TaNbO5 [Pmc21] was studied in SevenNet-0+D3(BJ) (machine-learned potential) (remark: doubtful: it relaxed to a cell whose proportions differ from the given one's by over 8%), where its formation energy per atom equals -2.61 eV per atom.

Within RPBE, AuAg3 [P6_3/mmc, No. 194] is found to have a density of electronic states g(E) within roughly 0.2 eV on either side of the Fermi level of 0.291 states/eV per atom.

Substitutional nitrogen on the oxygen site (site 4 of 5) in Mg2Zn3O5 [R3m, No. 160] (20% N substitution) was studied in RPBE, where its net μ_spin per cell equals 0.960 μ_B and its maximum site-projected spin moment equals 0.673 μ_B.

CoNiB2 [Amm2, No. 38] was studied in DFT-PBEsol, where its a equals 2.976 angstrom, its unit cell dimension b equals 2.882 angstrom and its lattice constant c equals 7.219 angstrom.

A neutral Sn vacancy (site 2 of 2) in PbSn4Te5 [I4/mmm] (30-atom cell, from the pure elements) was studied in DFT-PBE, where its formation energy E_f equals 1.48 eV.

Ba2CaPbTi4O12 [I4mm, No. 107] was studied in optB88-vdW (remark: doubtful: it includes the strain energy of another functional's geometry), where its formation energy per atom equals -3.34 eV per atom.

Within DFT-PBEsol, a neutral P vacancy in zinc-blende GaP [F-43m] (32-atom cell, P-rich) is found to have a formation energy E_f of 3.59 eV.

Substitutional chlorine on the oxygen site (site 2 of 3) in Mg3CdO4 [P4/mmm, No. 123] (biaxial ε_∥ = -1% on (001), doping level 1/16) was studied in DFT-PBE, where its substitution energy E_sub equals 4.22 eV.

Pt3Ge [C2/m, No. 12] was studied in DFT-PBEsol, where its volume per atom equals 15.0 Å3/atom.

L12 PdCu3 was studied in DFT-PBEsol, where its density of electronic states g(E) within roughly 0.2 eV on either side of the Fermi level equals 0.379 states/eV per atom and its average Fermi velocity equals 6.948 10⁵ m/s.

Within DFT-PBEsol, a neutral titanium vacancy (site 1 of 2) in HfZrTi2Se8 [Pm, No. 6] (24-atom supercell, elemental reference states) (remark: doubtful: it includes the strain energy of another functional's geometry) is found to have a formation energy E_f of 4.68 eV.

Within DFT-PBE, Fe2Pd3Pt3 [Fmm2, No. 42] is found to have a mean bond length at the Pt site for 12-fold coordination of 2.752 angstrom.